Computed values

r²SCAN gives the (0001) face of trigonal barium nickel tantalate (space group #164) a γ_surf of 1.06 J/m².

r²SCAN gives the (0001) face of rhombohedral Na2TlGdCl6 (space group #148) a γ_surf of 0.17 J/m².

r²SCAN predicts that the (112) face of orthorhombic Ti3S (space group #63) has a γ_surf of 1.95 J/m².

r²SCAN predicts that the (100) surface of NiFeS4 (space group P21/c) has a γ_surf of 0.75 J/m².